First-principles data

Q: What does r2SCAN give for Ti2CN in R-3m, No. 166 (remark: doubtful: it includes the strain energy of another functional's geometry)?
A: The enthalpy of formation is -1.5 eV per atom.

Task: estimate the SCAN result for Ga3AlP3As in R3m, No. 160.
Answer: calculated electronic band gap 1.6 eV

Task: estimate the PBE result for a neutral aluminum vacancy defect (site 5 of 5) in indium aluminum nitride (InAl5N6) in Cm, No. 8 (36-atom supercell, elemental reference states).
Answer: E_form 8.8 eV

Q: What does PBEsol give for dolomite-type CaB2SnO6?
A: The static εr is 9.

Task: estimate the LDA result for an antimony substitutional on selenium in WMoSeTe3 in P3m1, No. 156 (site fraction 1/4).
Answer: calculated widest band gap in the vicinity of the Fermi level 0.264 eV and calculated E_gap (HOMO-LUMO) 0.000 eV

Q: What does r2SCAN+rVV10 give for Ir2ZnSi2 in P-3m1?
A: The density of states N(E) averaged over approximately EF ± 0.4 eV is 0.288 states/eV per atom.

Q: What does PBE+D3 give for a (001) slab of BaSeS3 in P21/m, No. 11 (slab thickness = 13.6 Å)?
A: The CBM depth below vacuum is 3.9 eV.

Q: What does PBE give for the (010) surface of TaNbAsP in Imm2 (3.4 Å film)?
A: The ionization potential (IP) is 4.9 eV.